Calculated properties

- Ag9Al16Cu9In2 in Cm, well-separated dopants: r2SCAN shortest distance between the two In atoms 5.132 Å